formula & symmetry & functional & result \\
\hline
LiPt3 & P63/mmc & r²SCAN & density 17.18 g/cm3; E_coh per atom 5.04 eV per atom; DOS(E_F) 0.74 per eV per atom \\
K2TcBr6 & Fm-3m, No. 225 & r²SCAN+rVV10 & shear modulus 9 GPa; Young's modulus of elasticity 24 GPa \\
Zr2AgCd & P4/mmm, No. 123 & optB86b-vdW & formation energy from the elements -0.10 eV per atom \\
ThTiAsH & P4/nmm & r²SCAN & atomic volume 17.3 Å³ per atom \\